r2SCAN+rVV10 gives a free-standing (101) film of 8 cation layers cut from polar orthorhombic (Pca21) ZrO2 (polar axis c, at +1.5% biaxial strain, bare) (remark: this method missed its lab check; it may have no barrier to the lower form; only metastable) a cation interlayer relaxation Δd_7,8 vs. bulk (counted from the P+ surface) of -7.2 %.

r2SCAN on HSE06 geometries predicts that a pair made of C incorporated on the O sublattice and C incorporated on the O sublattice in HfZrO4 (Pc) (polar orthorhombic phase, Hf and Zr in alternate (001) planes, charge -1, spin 1/2, on the O site with 2 Hf and 2 Zr at a mean 2.19 Å and the O site with 2 Hf and 2 Zr at a mean 2.19 Å, about C1 symmetry, nucleus: Zr with 6 O at 2.04 to 2.76 Å and 2 C at 2.17 to 2.21 Å, 2.21 Å from the atom with the most spin) (remark: not checked against measurements; this charge is never the stable one) has an e²qQ/h (⁹¹Zr) of 73.1 MHz.

HSE predicts that a pair made of B incorporated on the Si sublattice and an O-on-N antisite defect in sinoite (Si2N2O) (charge +1, spin 1/2, about C1 symmetry, nucleus: B with 1 O at 1.35 Å and 2 N at 1.44 to 1.55 Å, part of the defect, 1.55 Å from the atom with the most spin) (remark: in a test radical the isotropic part was over 25% off the all-electron value) has a ¹¹B isotropic HFCC of -22.3 MHz and a dipolar hyperfine coupling T of ¹¹B (A∥ = a_iso + 2T) of 2.82 MHz.

DD-r2SCAN gives B on Si's site next to P on Si's site in α-quartz SiO2 (P3221) (net spin 1 μB at charge -1 and 0 μB at charge -2, in a metastable form at charge -2) (remark: one charge is never the lowest (negative U); the pair isn't bound at some charges) an E(2-/-) - E_VBM of 8.30 eV and an E_CBM - E(2-/-) of 2.28 eV.

r²SCAN predicts that zirconium replacing silicon at the Shockley partial of 30° character in Si (Fd-3m) (Burgers vector 1/6⟨112⟩, line along ⟨110⟩, glide plane (111), core structure: glide set, with its core atoms paired along the line, one defect per 15.4 Å of line) has a nearest-neighbor distance of Zr in bulk, q = 0 of 2.54 angstrom, a net charge on the zirconium atom from Löwdin population analysis, for the bulk defect with total charge 0 of 0.62 e and a relaxation volume Ω_rel in the bulk for charge state 0 of 6.6 Å³.

r2SCAN+rVV10 + harmonic transition-state theory on rescaled rev-vdW-DF2 geometries and vibrations predicts that N migration (inward) at IrSi(011) (Si termination) (b < a < c setting, least strongly bound atom of a 5.1 nm⁻² N adlayer (4/cell), the rest staying adsorbed, lowest-energy surface site → lowest-energy site ≤ 2.15 Å deep) (remark: not checked against measurements; the layer reconstructs the surface, and other reconstructions may be lower; metastable, as a structure with two adatoms bonded lies lower; a whole plane shifted sideways, so it may depend on the slab's size; the saddle leads to a state with another adatom moved) has a base-10 logarithm of the rate constant in s⁻¹ at 200 °C of -15.2, a base-10 logarithm of the rate constant in s⁻¹ at 300 °C of -10.3 and a base-10 logarithm of the rate constant in s⁻¹ at 400 °C of -6.8.

HSE06 (relaxed in HSE06) predicts that an O vacancy in amorphous SnO2 (mean over sites) (remark: a learned potential made the glass; not checked against measurements) has a minimum one-hop energy barrier for vacancy migration, charge +2 of 0.79 eV.

LAK on r2SCAN geometries gives a Ga atom (bonded to 4 O; to 5 O without the defect; 3.65 Å from the defect) at interstitial H (charge -1; as a hydroxyl; nearest metals Ga at 2.4 Å, Ga at 2.6 Å, Ga at 2.7 Å, Ga at 2.7 Å and Ga at 2.8 Å) in indium gallium oxide (amorphous, 1 In per 5 Ga) (remark: such values missed their lab check; a learned potential made the glass; metals trap two of the electrons, and in HSE06 such forms are almost never as stable as charge +1) a ⁷¹Ga quadrupole coupling constant (C_Q) of -18.7 MHz.